Cd3ZnS2Se2 (Pm, #6), -0.75% uniaxial strain along [010]; GGA-PBE; hole mass (harmonic mean over directions): 0.241 m_e; energy relative to the unstrained cell: 0.283 meV/atom; uniaxial stress, positive in tension: -0.363 GPa
HfTaS3Se (P3m1, #156), -0.75% uniaxial strain along [1-100]; PBE+D3(BJ); mean transverse strain: 0.130 %
In3GaSe3S (P3m1, #156), +1.5% biaxial strain in the (0001) plane; PBE+D3(BJ); volume: 28.0 Å³ per atom
Ni5Au2 (C2/m), -3% biaxial strain in the (001) plane, other dimensions held; GGA-PBEsol; net moment: 0.37 μB per atom
B1 silver chloride; GGA-PBEsol; density: 5.887 g/cm³; mean distance to the nearest neighbour: 2.724 Å; lattice constant a: 5.448 Å; mean distance from the Ag site to its 6 nearest neighbours: 2.724 Å [lab value: density 5.55 g/cm³ (halite type, X-ray density), a = 5.54 Å]
MgHgZn2S4 (P3m1, #156), P3m1 order with 30% unlike pairs; WC; theoretical band gap: 0.85 eV
Hf2GeSiS2 (P-4m2, #115); PET-OMat-S (machine-learned potential); bulk modulus: 129 GPa
ordered Zr0.25Ti0.75O2 (C222, #21), +1.5% uniaxial strain along [001]; GGA-PBEsol; energy relative to the unstrained cell: 1.237 meV/atom; uniaxial stress, positive in tension: 2.258 GPa
ordered GaP0.5Sb0.5 (P3m1, #156); PET-OMAD-S (machine-learned potential); elastic constant C44: 25.72 GPa; Poisson's ratio (Hill average): 0.280; Vickers hardness (empirical estimate): 4.749 GPa; longitudinal speed of sound in a polycrystal: 4.514 km/s; transverse speed of sound in a polycrystal: 2.497 km/s; elastic Debye temperature: 287.0 K
MoReS4, sheet, +1% uniaxial strain along a shortest lattice vector; r²SCAN; lowest optical phonon at the zone centre (negative if imaginary): 126.2 cm⁻¹
Si4CSn3 (Pm, #6), +1% uniaxial strain along [010]; PET-MAD-S 1.6 (machine-learned potential); energy relative to the unstrained cell: 0.583 meV/atom; uniaxial stress, positive in tension: 0.847 GPa
ScInAl2N4 (P3m1, #156); MACE-MPA-0+D3(BJ) (machine-learned potential); volume: 12.5 Å³ per atom
lithium gallium telluride (R3m, #160), on the lattice of LiInTe2; PET-OMat-S (machine-learned potential); elastic constant C44: 8.03 GPa; Poisson's ratio (Hill average): 0.211; longitudinal speed of sound in a polycrystal: 2.441 km/s; transverse speed of sound in a polycrystal: 1.478 km/s; elastic Debye temperature: 150.1 K
ZrSnS3Se (P3m1, #156); r2SCAN+rVV10; theoretical band gap: 0.81 eV
ordered HgS0.5Te0.5 (R-3m, #166); DFT-LDA; volume: 23.1 Å³ per atom
Gd2Ru12As7 (P-3, #147); PBE+U; net moment: 0.67 μB per atom
4H-SrMnO3 (P63/mmc), +1.6% uniaxial strain along [1-100]; GGA-PBEsol (remark: not the ground state); net moment: 0.60 μB per atom
ReMoO6 (Amm2, #38); r²SCAN; density of states within about 0.2 eV of the Fermi level: 0.175 states/eV per atom
RePtS4 (P2/m); PBE+D3(BJ); density of states within about 0.2 eV of the Fermi level: 0.529 states/eV per atom; shear modulus (Hill average): 40.11 GPa; Young's modulus (Hill average): 98.98 GPa
Sn6SSe3Te2 (C2/m, #12), on the lattice of Ge6SSe3Te2; GGA-PBEsol; density of states within about 0.4 eV of the Fermi level: 0.194 states/eV per atom
Pb3CdSeTe3 (Pmmm), -3.6% uniaxial strain along [010], other dimensions held; GFN1-xTB (tight binding); energy relative to the unstrained cell: 29.73 meV/atom; uniaxial stress, positive in tension: -9.436 GPa
InAlAsSb (Pmm2, #25), -1.5% biaxial strain in the (100) plane; GGA-PBE; lattice constant a: 4.403 Å; lattice constant b: 4.311 Å; lattice constant c: 12.13 Å; density: 4.881 g/cm³; mean distance to the nearest neighbour: 2.624 Å; shortest distance from As to its first shell of neighbours: 2.523 Å
Ca2BiH (P-6m2, #187), at 6 GPa; r²SCAN; mean electron mass: 1.06 electron masses
Cd3Ga2SnO8 (Cm, #8), +2.4% biaxial strain in the (001) plane; DFT-LDA (remark: doubtful); hole mass (harmonic mean over directions): 1.330 m_e